gaseous GeCl3(OCH2CF3)⁺ (doublet, cation of: trichloro(2,2,2-trifluoroethoxy)germane) was studied in ωB97X-D3(BJ), where its Hirshfeld spin population on the 2,2,2-trifluoroethoxo ligand equals 0.97.